First-principles data

[phonons at Γ and the response to a field (r2SCAN+U)] PbCu2O2 (space group C2/c, monoclinic), temperature: 900, bands: hse06, carriers: electrons, doping: 19: ε_static as supplied to AMSET = 13.9, effective polar optical phonon energy = 28 meV
[phonons at Γ and the response to a field (r2SCAN)] PbMoO4 (space group I41/amd, tetragonal), temperature: 900, bands: hse06, carriers: electrons, doping: 19: ε_static as supplied to AMSET = 23.7, effective polar optical phonon energy = 29 meV
[phonons at Γ and the response to a field (r2SCAN+rVV10)] PbSn3Se4 (space group P21/m, monoclinic), temperature: 900, bands: hse06, carriers: electrons, doping: 19: ε_static as supplied to AMSET = 34.2, effective polar optical phonon energy = 21 meV
[phonons at Γ and the response to a field (r2SCAN)] ordered Mg2.5Zn0.5Sb2 (space group P3m1, trigonal), temperature: 300, bands: hse06, carriers: electrons, doping: 19: ε_static as supplied to AMSET = 31.6, effective polar optical phonon energy = 23 meV
[phonons at Γ and the response to a field (r2SCAN)] Na2ZnSn4Ge (space group Cc, monoclinic), temperature: 600, bands: hse06, carriers: holes, doping: 19: ε_static as supplied to AMSET = 25.9, effective polar optical phonon energy = 12 meV
[phonons at Γ and the response to a field (r2SCAN+rVV10)] PbI2 (space group P63/mmc, hexagonal), temperature: 600, bands: hse06, carriers: holes, doping: 19: ε_static as supplied to AMSET = 11.0, effective polar optical phonon energy = 14 meV
[phonons at Γ and the response to a field (r2SCAN+rVV10)] HgSe2 (space group P3121), temperature: 600, bands: hse06, carriers: electrons, doping: 19: ε_static as supplied to AMSET = 16.1, effective polar optical phonon energy = 11 meV
[phonons at Γ and the response to a field (r2SCAN+rVV10)] Ga2Te5 (space group Cmc21): ε_static as supplied to AMSET = 37.8, effective polar optical phonon energy = 17 meV
[phonons at Γ and the response to a field (r2SCAN+rVV10)] MgSb2 (space group I4122, tetragonal), temperature: 300, bands: hse06, carriers: holes, doping: 19: ε_static as supplied to AMSET = 17.7, effective polar optical phonon energy = 18 meV
[phonons at Γ and the response to a field (r2SCAN)] La3Au3Sb4 (space group I-43d), temperature: 300, bands: hse06, carriers: electrons, doping: 19: ε_static as supplied to AMSET = 28.7, effective polar optical phonon energy = 13 meV
[phonons at Γ and the response to a field (r2SCAN+rVV10)] Au3AsS3 (space group P-43m, cubic): ε_static as supplied to AMSET = 5.5, effective polar optical phonon energy = 24 meV
[phonons at Γ and the response to a field (r2SCAN)] ZnTeO4 (space group P2/c): ε_static as supplied to AMSET = 13.3, effective polar optical phonon energy = 55 meV
[phonons at Γ and the response to a field (r2SCAN)] BaCu2O4 (space group Cmmm), temperature: 900, bands: hse06, carriers: electrons, doping: 19: ε_static as supplied to AMSET = 8.9, effective polar optical phonon energy = 30 meV
[phonons at Γ and the response to a field (r2SCAN+rVV10)] ordered CdSb0.5As0.5 (space group Pca21, orthorhombic): ε_static as supplied to AMSET = 29.0
[phonons at Γ and the response to a field (r2SCAN+rVV10)] PdS2 (space group P21/c), temperature: 600, bands: hse06, carriers: electrons, doping: 19: ε_static as supplied to AMSET = 12.9, effective polar optical phonon energy = 12 meV
[phonons at Γ and the response to a field (r2SCAN+rVV10)] Cd2AsP (space group P21/c), temperature: 900, bands: hse06, carriers: electrons, doping: 19: ε_static as supplied to AMSET = 25.1, effective polar optical phonon energy = 15 meV
[phonons at Γ and the response to a field (r2SCAN)] Lu2Sc2C3 (space group I213), temperature: 600, bands: hse06, carriers: holes, doping: 19: ε_static as supplied to AMSET = 50.4, effective polar optical phonon energy = 48 meV
[phonons at Γ and the response to a field (r2SCAN+rVV10)] Au6Sn7Si3P12 (space group R3, rhombohedral), temperature: 600, bands: hse06, carriers: holes, doping: 19: ε_static as supplied to AMSET = 31.5, effective polar optical phonon energy = 10 meV
[phonons at Γ and the response to a field (r2SCAN)] Hf4Zr6Rh9AuPb2Bi8 (space group P-4, tetragonal), temperature: 900, bands: hse06, carriers: electrons, doping: 19: ε_static as supplied to AMSET = 25.2, effective polar optical phonon energy = 26 meV
[phonons at Γ and the response to a field (r2SCAN)] half-Heusler TaCoSn, temperature: 900, bands: hse06, carriers: holes, doping: 19: ε_static as supplied to AMSET = 29.5, effective polar optical phonon energy = 38 meV
[phonons at Γ and the response to a field (r2SCAN)] KBa3Ce3PaAs8 (space group R-3m, rhombohedral), temperature: 600, bands: hse06, carriers: holes, doping: 19: ε_static as supplied to AMSET = 27.1, effective polar optical phonon energy = 24 meV
[phonons at Γ and the response to a field (r2SCAN+rVV10)] sulvanite-type Cu3VTe4 (space group P-43m, cubic), temperature: 300, carriers: electrons, doping: 19: ε_static as supplied to AMSET = 11.4, effective polar optical phonon energy = 13 meV
[phonons at Γ and the response to a field (r2SCAN)] stannite Cu2ZnGeS4 (space group I-42m): ε_static as supplied to AMSET = 10.4, effective polar optical phonon energy = 36 meV
[phonons at Γ and the response to a field (r2SCAN+rVV10)] Al2Te5 (space group I4/m, tetragonal), temperature: 300, bands: hse06, carriers: electrons, doping: 19: ε_static as supplied to AMSET = 19.5, effective polar optical phonon energy = 22 meV